crystal & symmetry & system & method & remark & electron affinity [eV] \\
\hline
Cd5SSe4 & I-4m2 & (100) surface, 8.5 Å film & SCAN+rVV10 & - & 4.29 \\
O2 Y1 & C2/m, #12 & (010)-oriented surface, 9.3 Å film & HISS & - & 0.97 \\
O6 Po1 Pt1 Sr1 & P312, #149 & (11$\bar{2}$0)-oriented surface, 10.8 Å film & DFT-r2SCAN & doubtful: the cell isn't fully relaxed & 5.69 \\
Sb2 Sr2 Te1 & I4/mmm, #139 & (100)-oriented surface, 8.6 Å film & DFT-PBEsol & - & 4.10 \\
In5P2As3 & I-4m2 & (100) surface, 8.5 Å film & DFT-PBEsol & - & 4.05 \\
GeO2 & C2/m & (001) surface, 6.0 Å film & HISS & - & 4.65 \\
ordered InP$_{0.75}$Sb$_{0.25}$ & - & film with its surfaces parallel to the (11$\bar{2}$0) planes, about 11 Å thick ({110} on the underlying cubic axes), with As for the outermost Sb & HSE12s & - & 4.03 \\
Na2 Pt1 Se2 & Cmc2$_{1}$, #36 & (100)-oriented surface, 7.4 Å film & DFT-r2SCAN & - & 3.31 \\
Mg1 Pb4 S2 Se3 & R3m, #160 & (11$\bar{2}$0)-oriented surface, 8.3 Å film & r2SCAN+rVV10 & doubtful: the cells may differ in a second way, such as a distortion that only some of them made, so their differences needn't come from the stated change & 3.18 \\
Sn2PtS4Se2 & - & neutral Se vacancy (next to 1 Pt and 2 Sn) in a sheet, 27-atom cell & rev-vdW-DF2 & doubtful & 5.06 \\
F3 K1 Li2 & I4/mmm, #139 & (100)-oriented surface, 9.4 Å film & r2SCAN+D3(BJ) & - & 0.51 \\
Al1 Cs1 Se2 & C2/c, #15 & (001)-oriented surface, 5.5 Å film & DFT-HSE06 & - & 1.96 \\